First-principles data

Calculations on PrB₂O₄Cl (P1̄) with HSE06 (remark: or more, without spin-orbit coupling) yield a largest eigenvalue of the HSE06 hole effective mass tensor of 50 mₑ.